First-principles data

crystal	space group	method	remark	mixing energy relative to SrNbO3 and SrZrO3 in the Pm-3m structure [meV/atom]
Sr3Zr2NbO9	P-3m1	r2SCAN	doubtful: the cell and its end members may not have kept one structure	21.37